{"compound": "Zr5MnFe4", "space_group": "P4/mmm", "method": "r2SCAN", "ΔHf [eV/atom]": -0.02}
{"compound": "Ge2As2O7", "space_group": "P-1", "method": "r2SCAN", "formation energy relative to the convex hull [meV atom⁻¹]": 76, "cohesive energy per atom [eV/atom]": 4.53, "density ρ [g cm⁻³]": 3.86}
{"compound": "C8H4KNO2", "space_group": "P21/c, no. 14", "method": "r²SCAN+rVV10", "elastic modulus c46 [GPa]": -0.2}
{"compound": "Cr3 Ir1 V4", "space_group": "P4/mmm, no. 123", "method": "r2SCAN", "remark": "metallic, and in good metals electrons carry most of the heat", "K/G": 1.53, "longitudinal sound velocity [km s⁻¹]": 5.87, "transverse sound velocity [km s⁻¹]": 3.47, "average sound velocity [km s⁻¹]": 3.85, "Debye temperature θD [K]": 488, "minimum phonon thermal conductivity [W m-1 K-1]": 1.3}